* MgCd2S3 in Cm, No. 8: RS-DDH calculated width of the largest electronic gap close to E_F 3.273 eV, calculated HOMO-LUMO gap 3.273 eV
* KIrS2 in P-3m1, No. 164, (11-20) slab, 14.7 Å slab: HSE12+SOC calculated minimum direct band gap 1.822 eV
* Sr3Ga2As4 in C2/c, No. 15: DFT-r2SCAN average volume per atom 27 Å³/atom
* Nb3WMo2 in Cmmm, No. 65, neutral vacancy on the niobium sublattice (VNb) (next to 6 Mo and 2 Nb), supercell size: 24 atoms: DFT-r2SCAN density of states N(E) averaged over approximately E_F ± 0.4 eV 0.784 states/eV per atom